At the PBEsol level, TaRuPtPd (space group #47) shows a density of states within about 0.4 eV of the Fermi level of 0.578 states/eV per atom.
At the PBEsol level, a (110)-oriented slab of RuPdGa2 (about 9 Å thick, with aluminum in place of the outermost gallium) shows a work function of 4.89 eV.
According to r2SCAN+rVV10, Pd_Ni in CoPtNiAl3 (space group #123) (1 of 8 replaced) has a substitution energy of -0.24 eV.
At the PBEsol level, an Au5CuBi4(110) slab (space group #79) (slab thickness = 18.2 Å) shows a work function of 4.29 eV.
According to r²SCAN, a HfPdCuSi2(100) slab (space group #119) (slab thickness = 3.8 Å) has a surface energy of 1.91 J/m².
According to HISS, Bi substituting for Ge (site 1 of 5) in Sn3Si5C3Ge5 (space group Pm) (1 in 10) has a density of states within about 0.4 eV of the Fermi level of 0.110 states/eV per atom.
At the r²SCAN level, Cs2Tl3I4Br (space group #12) shows a hole mass (harmonic mean over directions) of 0.893 m_e and an energy of mixing from Cs2Tl3I5 and Cs2Tl3Br5 in the C2/m structure of -1.264 meV/atom.
According to PBEsol0, Na_Sr in Sr2OsO6 (space group #147) (1 of 6 replaced) has a calculated gap between filled and empty levels of 0.575 eV, a net spin moment of the cell of 1 μB and a largest spin moment on one atom of 0.245 μB.